First-principles data

Calculations on an indium–nitrogen defect pair (In_Ge–N_Ge) in diamond-cubic Ge (spin-1/2 defect with charge -1, symmetry close to C3v, in the experimental host lattice) with HSE06 (remark: the cell is far too small for this state; sensitive to the k-mesh) yield a total spin population on the Ge atoms of 0.92 electrons, a total spin population on the In atoms of 0.03 electrons and a total spin population on the N atoms of 0.06 electrons.

With PBEsol on HSE06 geometries, we obtain for zinc at the germanium position in rutile GeO₂ (space group P4₂/mnm) (charge -1, spin 1/2, about D2h symmetry) (remark: not a gapped ground state in this method) a total spin population on the Ge atoms of -0.01 electrons, a total spin population on the O atoms of 0.86 electrons and a total spin population on the Zn atoms of 0.16 electrons.